DFT results

- V2AgCuO6 in Immm, no. 71: r2SCAN meta-GGA (remark: doubtful: the cell and its end members may not have kept one structure) ΔH$_{mix}$ relative to CuVO$_3$ (Im$\bar{3}$) and AgVO$_3$ (Im$\bar{3}$) -12.02 meV atom⁻¹